When the reaction O-Fe(C5H5)* + H2O + H2O → O-Fe(OH)* + CpH + H2O (co-reactant's ligand exchange; following O-H* + FeCp2 → O-Fe(C5H5)* + CpH; the grafted Fe is bonded to one O and one OH of the surface) on hydroxylated α-cristobalite SiO2(101) with 4.9 single silanols per nm² (1.63 nm² simulation cell) is calculated with r2SCAN+rVV10, the TS distance between the H and O atoms that become bonded is 1.00 Å, the TS distance between the H and C atoms that become bonded is 1.35 Å, the TS distance between the Fe and O atoms that become bonded is 1.90 Å, the transition-state interatomic distance of the O–H bond broken in the reaction, smaller of two values is 1.30 Å, the TS bond length of the longer of the two O–H bonds that are cleaved is 1.63 Å and the TS bond length r(Fe–C), shortest of 5 bonds broken in the reaction is 2.15 Å. We ran r2SCAN+rVV10 on the reaction OH* + H2O2 → OOH* + H2O (surface group's replacement) on hydroxylated β-Ga2O3(010), with 5.8 terminal OH and 5.8 bridging OH per nm² (1.37 nm² cell) and found that its TS distance between the H and O atoms that become bonded is 1.18 Å, its TS distance between the Ga and O atoms that become bonded is 2.14 Å, its d(O–H) at the TS (bond cleaved) is 1.28 Å, its d(Ga–O) at the TS (bond cleaved) is 2.02 Å and its lower bound on the imaginary mode frequency at the first-order saddle point is 725 1/cm. We ran r2SCAN+rVV10 on the reaction N2H4 → NHNH2* + H* (dissociative adsorption) on bare anatase TiO2(101) (1.16 nm² cell) and found that its saddle-point distance R(H···O) of the bond formed in the reaction is 1.18 Å, its saddle-point distance R(N···Ti) of the bond formed in the reaction is 2.11 Å, its TS bond length of the scissile H-N bond is 1.38 Å and its saddle-point imaginary-mode frequency (lower bound) is 956 1/cm.